Q: What does HISS give for N-vacancy defect near the interface of an amorphous Al₂O₃ film on amorphous Si₃N₄ (5.2 Å deep in the a-Si₃N₄ layer measured from interface 2, bonded to 3 Si) (remark: one site in one model; shallow levels aren't counted; the defect moves or rebonds away from this site; its rebonding leaves an atom further out short of a bond)?
A: The equilibrium trap charge state with EF at Ev of a-Si₃N₄ is 3 e and the q(EF = E_CBM), a-Si₃N₄ is -3 e.